Formula, Space group, experimental value, Functional, K0 [GPa]
ZrN, P63/mmc, ZrN (Fm-3m): bulk modulus = 248 GPa, DFT (r2SCAN), 259
copper indium chromium sulfide (Cu15In4CrS20), I-4, -, r²SCAN+rVV10, 86
SeS, P3121, -, DFT (r2SCAN), 12
K2BaBeI4Br2, Cmc21, -, DFT (r2SCAN), 13
TiVON, P4/mmm, -, DFT (r2SCAN), 246
zinc beryllium selenide (Zn3BeSe4), P-43m, -, DFT (r2SCAN), 68
potassium zinc vanadium oxide (K2ZnV2O7), P-421m, -, r²SCAN+U, 42
LiCdIn2 intermetallic, P4/mmm, -, DFT (r2SCAN), 44
Gd8Sc8W7TeO48, P1, -, DFT (r2SCAN), 165
Cd4Te3Se, P-43m, -, r²SCAN+rVV10, 45
Ni(NO3)2, Pa-3, -, r²SCAN+U, 55
TiAl3 intermetallic, I4/mmm, "TiAl3 (tI8, I4/mmm): bulk modulus = 105.6 GPa (polycrystal, average of single-crystal constants)", DFT (r2SCAN), 116
KZn12Al intermetallic, Fm-3c, -, DFT (r2SCAN), 75
RhTa9O24, P1, -, r²SCAN+rVV10, 172
aluminum boride (Al2B5), C2/m, -, DFT (r2SCAN), 178
La4Ni2HfTiO12, P-1, -, r²SCAN+U, 163
Al2TeO6, P42/mnm, -, DFT (r2SCAN), 228
Ni2ScIn2SnO8, C2/m, -, DFT (r2SCAN), 161
NaLi2Ca3Mg3SbAs2Te3, P4/nmm, -, DFT (r2SCAN), 38
Bi3SbSe3, P21/m, -, r²SCAN+rVV10, 26
Hf2O3Se, P21, -, r²SCAN+rVV10, 152
SeO2, P212121, -, r²SCAN+rVV10, 25
SrAuAl3, I4mm, -, DFT (r2SCAN), 73
AlV(BO3)2, R-3, -, r²SCAN+U, 216